Computed values

amorphous SiO2 with 4.1 OH/nm², reaction O-H* + MoCl5 → O-MoCl4* + HCl at a full inhibitor layer of phenylphosphonic acid (bound by PhPO3H2 + OH* → PC6H6O3* + H2O; 3.4 per nm²), less one molecule per cell,, 1.45 nm² slab cell, gas phase at 10 Pa
functional: transition-state theory on r2SCAN+rVV10
remark: not checked against measurements; from a constrained structure, not a true saddle; one patch of a glass that a learned potential made; the slab has a lower form; with estimated vibrations
log10 of the prefactor of the reaction from the adsorbed state in s⁻¹ at 400 °C: 13.2
log10 of the rate constant from the adsorbed state in s⁻¹ at 400 °C: -3.9